Computed values

Gd3Co3Ga in Cmcm was studied in PBE+U, where its net moment equals 2.92 μB/atom.
Within rev-vdW-DF2, 1T-CrSe2 ((0001) biaxial strain, ε = +3%) is found to have a net moment of 0.75 μB/atom.